Calculated properties

β-Ga2O3 (C2/m), Cl on O's site, threefold (two octahedral Ga neighbors) O site, charge +1, no free-carrier scattering, 1e20 defects/cm³, averaged over directions / HSE06 (partly with r2SCAN force constants) + T-matrix and Boltzmann transport (remark: the same calculation in r2SCAN missed its lab check on dopants that give free carriers; the defect's scattering is probably a little low; probably a little high, from the phonon mesh) / relative decrease in lattice thermal conductivity κL at 300 K 9.4 % / increase in thermal resistivity at 300 K 6.4 m K/kW
ZnInGaO₄ (R3m), zinc-site tin (Sn_{Zn}), modeled as ordered, 1 x 10^20 defects per cm^3 of charge +2, ignoring phonon scattering by free carriers, mean over all directions / r2SCAN + T-matrix and Boltzmann transport (remark: this method missed its lab check on dopants that give free carriers; the defect's scattering is probably a little low; the real, disordered material conducts heat much less well; probably a little high, from the phonon mesh) / relative decrease in lattice thermal conductivity κL at 300 K 13 % / increase in thermal resistivity at 300 K 5.9 m K/kW
2H-AlN, aluminum-site antimony (Sb_{Al}), defect charge -2, conc. 1E20 cm-3, w/o free-carrier scattering, directional avg. / HSE06 (partly with r2SCAN force constants) + T-matrix and Boltzmann transport (remark: the same calculation in r2SCAN missed its lab check on dopants that give free carriers; the defect's scattering is probably a little low; from a small supercell, whose images affect the defect strongly) / relative decrease in lattice thermal conductivity κL at 300 K 76 % / increase in thermal resistivity at 300 K 9.4 m K/kW
3C-SiC, carbon-site arsenic (As_{C}), [defect] = 1×10²⁰ cm⁻³, q = +1, ignoring scattering from mobile carriers / HSE06 (partly with r2SCAN force constants) + T-matrix and Boltzmann transport (remark: the same calculation in r2SCAN missed its lab check on dopants that give free carriers; the defect's scattering is probably a little low; may not be converged in the phonon mesh) / relative decrease in lattice thermal conductivity κL at 300 K 58 % / increase in thermal resistivity at 300 K 2.5 m K/kW